Simulation summary

| Crystal | Space group | System | Method | Remark | Result |
|---|---|---|---|---|---|
| HfZr3S8 | Cm | - | rev-vdW-DF2 | - | formation energy from the elements -1.71 eV atom⁻¹ |
| triclinic Al7Ag4 | #1 | neutral Al-on-Ag antisite (AlAg) (site 3 of 4), Al-rich limit, 33-atom supercell | PET-OMat-S (machine-learned potential) | - | defect formation energy 0.21 eV |
| Ag12In6Sn | R-3 | neutral In-on-Ag antisite (10-fold site), 38-atom cell | HSE06 | - | D(E) averaged from about 0.4 eV below to about 0.4 eV above EF 0.241 states/eV per atom |
| hexagonal CoRu2 (11-20) surface | #187 | film thickness 7.9 Å | PBEsol | - | net magnetic moment μ 0.54 μB per atom |
| MnFe4Ni15 | P4/mmm | Mo substituting for Fe (site 1 of 2), 25% Mo | HISS | - | D(E) averaged from about 0.4 eV below to about 0.4 eV above EF 0.182 states/eV per atom; spin polarization around the Fermi energy 52.27 %; total spin magnetic moment of the cell 27.89 μB; maximum local spin moment 4.077 μB |
| PuMn2Si2 | I4/mmm | (100) surface, 3.8 Å film | PBEsol | doubtful | work function Φ 3.78 eV |
| rhombohedral Sc3C | #166 | - | HISS | - | computed VBM–CBM gap 0.00 eV |
| rhombohedral Ni4Ti3 | #148 | Pb substitutional on Ti (PbTi), 1-in-12 replacement | HSE06 | doubtful: the cells may differ in a second way, such as a distortion that only some of them made, so their differences needn't come from the stated change | energy of substitution 0.84 eV |
| orthorhombic Ni5ZrB2 (100) surface | #71 | film thickness 8.4 Å | HSE06 | - | work function Φ 4.36 eV |
| rhombohedral Nb3Ta2TiC3 | #146 | neutral interstitial N (N(i)), relative to the pure elements, supercell of 36 atoms | r2SCAN+D3(BJ) | - | defect formation energy -2.72 eV |
| HfCu2 | P6/mmm | Au substituting for Cu, 1 in 24 | LDA | - | D(E) averaged from about 0.4 eV below to about 0.4 eV above EF 0.539 states/eV per atom |
| MoReSe4 | Pmmn | sheet, 4 layers | HSE06+D3(BJ) | - | work function Φ 4.33 eV |
| tetragonal Pt2ZrSi2 | #129 | - | r2SCAN | - | volume per atom 16.1 Å³/atom |
| CsO | Cmce | (110) surface, 10.6 Å film | r2SCAN | - | surface energy per unit area 0.24 J m-2 |
| monoclinic Pt4Cd4Si3Ge | #6 | - | r2SCAN | - | D(E) averaged from about 0.4 eV below to about 0.4 eV above EF 0.296 states/eV per atom; ΔH_mix relative to CdPtSi (Pnma) and CdPtGe (Pnma) -0.427 meV atom⁻¹ |
| rhombohedral CuSr2Ba | #160 | K substitutional on Sr (KSr) (site 2 of 2), 1-in-14 replacement | LDA | - | D(E) averaged from about 0.4 eV below to about 0.4 eV above EF 1.058 states/eV per atom |